According to r2SCAN+rVV10, triclinic C9H21Cl2N3OPt in P-1 has an effective electron mass in the b direction of 1.6 m_e and a me* (⊥ bc) of 22 m_e.
According to r2SCAN+rVV10, Ba2ZnHfSe5 in Cmc21 has an a-axis electron effective mass of 0.21 m_e, a conduction-band effective mass along c of 0.93 m_e and an effective electron mass in the b direction of 3.4 m_e.
According to r²SCAN, monoclinic K6Si2O7 in P2_1/c has an electron effective mass at 18° from the normal to the bc plane of 0.48 m_e, an effective electron mass at 18° to the c direction of 0.50 m_e and an effective electron mass in the b direction of 0.52 m_e.
At the r²SCAN level, monoclinic CoAsP in P2_1 shows a me* (9° from c*) of 0.65 m_e, an electron effective mass me* at 9° from a of 0.99 m_e and an effective electron mass in the b direction of 2.6 m_e.
According to r2SCAN+rVV10, SbAs3Se6 in P21/m has an effective electron mass in the b direction of 0.14 m_e, an electron effective mass at 13° from the normal to the bc plane of 0.37 m_e and an effective electron mass at 13° to the c direction of 1.2 m_e.
At the r²SCAN level, triclinic Ca3SiO4Br2 in P-1 shows an electron effective mass me* at 6° from a of 0.37 m_e, a me* (6° from c*) of 0.43 m_e and an effective electron mass in the b direction of 0.47 m_e.
At the r²SCAN level, Ba3SrRe2O9 in P63/m shows an electron eff. mass (ab plane) of 9.2 m_e and a conduction-band effective mass along c of 2.6 m_e.
According to r²SCAN, Na2Zn(SO4)2·4H2O in P21/c has an effective electron mass at 13° to the c direction of 0.51 m_e, an effective electron mass in the b direction of 0.53 m_e and an electron effective mass at 13° from the normal to the bc plane of 0.54 m_e.
According to r²SCAN, monoclinic CuPS3 in C2/m has an effective electron mass in the b direction of 0.69 m_e, an electron effective mass at 11° from the normal to the bc plane of 0.82 m_e and an effective electron mass at 11° to the c direction of 2.0 m_e.
At the r2SCAN+rVV10 level, monoclinic TlSb(CO3)2 in C2/c shows an effective electron mass at 2° to the c direction of 0.39 m_e, an electron effective mass at 2° from the normal to the bc plane of 1.6 m_e and an effective electron mass in the b direction of 1.9 m_e.
According to r2SCAN+rVV10, K2Na2CeS4 in C2/m has an effective electron mass in the b direction of 12 m_e.
At the r²SCAN level, orthorhombic Ba2Mg2B2TeO10 in Cmce shows an a-axis electron effective mass of 0.61 m_e, an effective electron mass in the b direction of 0.73 m_e and a conduction-band effective mass along c of 0.74 m_e.